formula  space group  theory  result
K$_2$CaZrSe$_4$  P2/m, monoclinic  r²SCAN+rVV10  electron mass (along b) 0.27 m_e; electron mass (along [101]) 1.2 m_e; electron mass (at 4° from [10−1]) 7.1 m_e
C$_9$H$_{15}$NO$_4$  P-1, triclinic  r²SCAN+rVV10  electron mass (at 9° from c) 5.0 m_e; electron mass (at 22° from the normal to the ac plane) 44 m_e
RbSr$_2$CdF$_8$  Pmmm, orthorhombic  r²SCAN  electron mass (along b) 12 m_e
Si2As2O7  P-1  r²SCAN+rVV10  electron mass (at 4° from [110]) 0.94 m_e; electron mass (at 4° from [1−10]) 2.2 m_e; electron mass (at 2° from the normal to the ab plane) 5.8 m_e
Cs$_3$NaGe$_4$  Cmcm, orthorhombic  r²SCAN  electron mass (along b) 0.40 m_e; electron mass (along a) 0.46 m_e; electron mass (along c) 0.51 m_e
cesium rubidium gadolinium oxide (CsRbGd2O4)  P-6m2  r²SCAN  electron mass (in the ab plane) 0.47 m_e; electron mass (along c) 4.1 m_e
HgSnF$_6$  R-3, rhombohedral  r²SCAN  electron mass (in the ab plane) 0.57 m_e; electron mass (along c) 0.49 m_e
Lu$_2$O$_2$S  P-3m1, trigonal  r²SCAN  electron mass (in the ab plane) 0.62 m_e; electron mass (along c) 0.78 m_e